Computed values

Within strained cells' levels (r2SCAN, without spin-orbit coupling), BiSbSe4 (space group Cm, No. 8) (temperature: 600, bands: hse06, carriers: electrons, doping: 19) is found to have a deformation potential constant E1 for electrons of 2.2 eV.
TiFeCoAl (space group F-43m) (temperature: 300, bands: hse06, carriers: electrons, doping: 19) was studied in strained cells' levels (r2SCAN, without spin-orbit coupling), where its deformation potential constant E1 for electrons equals 1.5 eV.
Within strained cells' levels (r2SCAN, without spin-orbit coupling), Te7S (space group P3221, No. 154) (temperature: 600, bands: hse06, carriers: electrons, doping: 19) is found to have a deformation potential constant E1 for electrons of 2.2 eV.
Pd3SnO8 (space group P2, No. 3) was studied in strained cells' levels (r2SCAN, without spin-orbit coupling), where its deformation potential constant E1 for electrons equals 4.5 eV.
CuGaGeTe4 (space group I-4) (temperature: 600, bands: hse06, carriers: electrons, doping: 19) was studied in strained cells' levels (r2SCAN, without spin-orbit coupling), where its deformation potential constant E1 for electrons equals 0.9 eV.
ZnSb2 (space group Pna21) was studied in strained cells' levels (r2SCAN, without spin-orbit coupling), where its deformation potential constant E1 for electrons equals 1.6 eV.
Within strained cells' levels (r2SCAN, without spin-orbit coupling), GeI2 (space group P63/mmc) (temperature: 600, bands: hse06, carriers: electrons, doping: 19) is found to have a deformation potential constant E1 for electrons of 2.7 eV.
Within strained cells' levels (r2SCAN, without spin-orbit coupling), KIn3Se4 (space group I422) (temperature: 600, bands: hse06, carriers: electrons, doping: 19) is found to have a deformation potential constant E1 for electrons of 1.8 eV.